Calculated properties

[DFT-r2SCAN] tetragonal Au4MgSr2Ge3 in P-4m2: 450 nm reflectance = 48 %, 550 nm reflectance = 55 %, 633 nm reflectance = 50 %, 650 nm reflectance = 50 %